Task: estimate the HSE06 on r2SCAN geometries result for an O atom (bonded to 2 In, 1 Ga and 1 Zn; 3.83 Å from the defect) at interstitial H (charge -1; as H on metal; nearest metals Zn at 1.8 Å, In at 2.0 Å, Zn at 2.1 Å, Ga at 3.1 Å and Ga at 3.4 Å) in amorphous InGaZnO4 quenched at 3 K/ps (remark: such values missed their lab check; a learned potential made the glass; usually not the lowest form at this charge; includes a lasting rearrangement of the glass; the sign means little, as η is near 1).
Answer: oxygen-17 quadrupolar coupling C_Q -2.92 MHz

Task: estimate the r²SCAN result for an O atom (bonded to 2 In, 1 Ga and 1 Zn at 1.85 to 2.31 Å) in amorphous In-Ga-Zn oxide (In:Ga:Zn = 2:1:1) (defect-free, quenched sample 4) (remark: such values missed their lab check; a learned potential made the glass; the sign means little, as η is near 1).
Answer: oxygen-17 quadrupolar coupling C_Q -2.14 MHz and quadrupolar asymmetry parameter ηQ 0.94

Task: estimate the HSE06 on r2SCAN geometries result for an O atom (bonded to 1 In, 2 Ga and 1 Zn; 3.19 Å from the defect) at an O vacancy (charge +2; the missing O was bonded to 2 In and 1 Ga; nearest metals In at 2.2 Å, Ga at 2.5 Å, In at 2.5 Å, Zn at 3.4 Å and In at 3.9 Å) in a-InGaZnO (In:Ga:Zn = 1:1:2) (remark: such values missed their lab check; a learned potential made the glass; includes a lasting rearrangement of the glass).
Answer: oxygen-17 quadrupolar coupling C_Q 3.42 MHz

Q: What does LAK on r2SCAN geometries give for an O atom (bonded to 2 In and 1 Zn; 3.76 Å from the defect) at interstitial H (charge +1; as a hydroxyl; nearest metals Zn at 2.5 Å, In at 2.5 Å, Zn at 2.7 Å, In at 2.8 Å and Ga at 3.5 Å) in a-InGaZnO (In:Ga:Zn = 3:1:2) (remark: such values missed their lab check; a learned potential made the glass; includes a lasting rearrangement of the glass)?
A: The oxygen-17 quadrupolar coupling C_Q is 5.06 MHz.

Task: estimate the r²SCAN result for an O atom (bonded to 1 In, 2 Ga and 1 Zn; to 2 Ga and 1 Zn without the defect; 3.67 Å from the defect) at an O vacancy holding two H (charge 0; as two H on metals; the missing O was bonded to 2 In, 1 Ga and 1 Zn; nearest metals In at 1.6 Å, Ga at 1.8 Å, Zn at 2.7 Å, In at 3.3 Å and Ga at 3.8 Å) in a-InGaZnO (In:Ga:Zn = 1:3:2) (remark: such values missed their lab check; a learned potential made the glass; the structure isn't a minimum in HSE06; includes a lasting rearrangement of the glass).
Answer: oxygen-17 quadrupolar coupling C_Q 2.95 MHz and quadrupolar asymmetry parameter ηQ 0.37

Q: What does r²SCAN give for an O atom (bonded to 3 In and 1 Zn; 3.77 Å from the defect) at an O vacancy holding one H (charge -1; as H on metal; the missing O was bonded to 4 In; nearest metals In at 1.9 Å, In at 2.1 Å, In at 2.3 Å, In at 2.6 Å and Zn at 3.1 Å) in a-InZnO (In:Zn = 1:1) (remark: such values missed their lab check; a learned potential made the glass; it may ionize in a larger cell; metals trap two of the electrons, and in HSE06 such forms are almost never as stable as charge +1; the sign means little, as η is near 1)?
A: The oxygen-17 quadrupolar coupling C_Q is 2.04 MHz and the quadrupolar asymmetry parameter ηQ is 0.93.

Task: estimate the LAK on r2SCAN geometries result for an O atom (bonded to 2 In and 2 Ga; 3.57 Å from the defect) at interstitial H (charge -1; as a hydroxyl; nearest metals In at 2.6 Å, In at 2.8 Å, Ga at 2.9 Å, Ga at 3.0 Å and Ga at 3.4 Å) in amorphous In-Ga oxide (In:Ga = 1:2) (remark: such values missed their lab check; a learned potential made the glass; metals trap two of the electrons, and in HSE06 such forms are almost never as stable as charge +1).
Answer: oxygen-17 quadrupolar coupling C_Q 1.52 MHz

Q: What does r²SCAN give for an O atom (bonded to 3 In at 2.02 to 2.18 Å) in a-InZnO (In:Zn = 5:1) (defect-free, quenched sample 1) (remark: such values missed their lab check; a learned potential made the glass)?
A: The oxygen-17 quadrupolar coupling C_Q is 4.68 MHz and the quadrupolar asymmetry parameter ηQ is 0.73.